Computed values

HSE06 hybrid DFT gives Ba₂O₁₅Sr₃Ta₄ (P3m1) (remark: doubtful: the cell and its end members may not have kept one structure) an energy of mixing ΔE_mix (reference states: Ba₅Ta₄O₁₅ and Sr₅Ta₄O₁₅, both in space group P-3m1) of 2.957 meV/atom.

r2SCAN meta-GGA predicts that BaSr4Ta4O15 (P3m1) (remark: doubtful: the cell and its end members may not have kept one structure) has an energy of mixing ΔE_mix (reference states: Ba₅Ta₄O₁₅ and Sr₅Ta₄O₁₅, both in space group P-3m1) of -2.441 meV/atom.